DFT results

GaBPAs (R3m, no. 160), Ga_As (q = 0), 28-atom cell
functional: DFT (PBEsol)
density of states within about 0.4 eV of the Fermi energy: 0.173 states/eV per atom

Pt3Se4Te2 (P3m1, no. 156), Fe_Pt (site 3 of 3), 1 in 12
functional: DFT (PBE)
density of states within about 0.4 eV of the Fermi energy: 0.347 states/eV per atom
total spin magnetic moment of the cell: 0.000 μB
largest atomic spin magnetic moment: 0.000 μB

gallium monoselenide, two-dimensional crystal
functional: TPSS
remark: doubtful: it includes the strain energy of another functional's geometry
E_f: -0.60 eV atom⁻¹

CsLiTeO4 (I-4), (100) surface, 9.1 Å film
functional: DFT (PBE)
calculated Eg^dir: 2.636 eV

ordered CdTe0.5Se0.25S0.25 (P-42m, no. 111)
functional: DFT (PBEsol)
E_f: -0.47 eV atom⁻¹

LaPd5 (P6/mmm, no. 191)
functional: DFT (PBE)
density of states within about 0.4 eV of the Fermi energy: 0.718 states/eV per atom

ordered Sn0.5Ge0.25Si1.25C (Pm, no. 6)
functional: r2SCAN meta-GGA
E_f: 0.66 eV atom⁻¹

ordered Sc0.5Ga0.5N (P3m1, no. 156), (11-20) face, 10.2 Å film
functional: HSE06 hybrid DFT
calculated Eg^dir: 2.903 eV

ordered InSe0.5S0.5 (R3m, no. 160), two-dimensional crystal, 4 layers
functional: DFT-LDA
remark: doubtful: the run may have ended in a false, metastable or unconverged electronic or spin state
electron affinity χ: 5.47 eV

PbF2 (Fm-3m), (111) surface, 10.4 Å film
functional: DFT-LDA
electron affinity χ: 3.00 eV

ordered Si0.5Ge0.375Sn0.125 (P3m1, no. 156), Pb_Sn, 1 in 4
functional: WC
density of states within about 0.4 eV of the Fermi energy: 0.094 states/eV per atom

MoCoNiSi3 (R3m, no. 160), (11-20) face, 7.5 Å film
functional: PET-OMat-S (machine-learned potential)
surface energy γ: 1.79 J m⁻²

aluminium antimonide (Cmcm, no. 63)
functional: DFT (PBE)
density of states within about 0.2 eV of the Fermi energy: 0.323 states/eV per atom

PdNi5 (C2/m, no. 12)
functional: EAM (force field)
volume per atom: 11.7 Å³/atom

o-hafnium(IV) oxide (Pca21, no. 29), (100) face, 7.8 Å film
functional: DFT (PBEsol)
valence band maximum below the vacuum level: 7.24 eV

NiAg2Cu2Al5 (Cm)
functional: DFT (PBEsol)
E_f: -0.23 eV atom⁻¹